1. amorphous WO3 (a proxy for native W oxide) versus amorphous SiO2 at OH surface densities of 4.1 and 4.1 nm⁻² respectively, initial uptake of (cyclopentadienyl)tris(dimethylamido)hafnium with no inhibitor, precursor pressure of 10 Pa: transition-state theory on HSE06-D3(BJ)//r2SCAN+rVV10 (no better than guessing on published processes) (remark: r2SCAN+rVV10 missed its lab check on sticking probabilities; first steps on ideal surfaces, not a film's selectivity; one patch of a glass that a learned potential made; the slab has a lower form; this approach missed its lab check on selectivity; uptake on oxidised W may be too high) log10 of the uptake rate on oxidised W over that on SiO2 at 150 °C 0.0, log10 of the uptake rate on oxidised W over that on SiO2 at 250 °C 0.0, log10 of the uptake rate on oxidised W over that on SiO2 at 350 °C 0.0